Simulation summary

1. VReSeS3, sheet: DFT (PBE) E_mix (reference: VReS4 and VReSe4 sheets of the same type) 2.149 meV per atom